Q: What does DFT-r2SCAN give for Ca3NpN4 (space group I4/mmm)?
A: The ΔE_f is -1.42 eV atom⁻¹.

Task: estimate the DFT-PBE result for VMoN2 (space group P63/mmc).
Answer: crystal density 7.79 g/cm^3, formation energy with respect to competing phases -5 meV/atom, cohesive energy of the solid 6.35 eV atom⁻¹ and total density of states (TDOS) at E_F 0.32 per eV per atom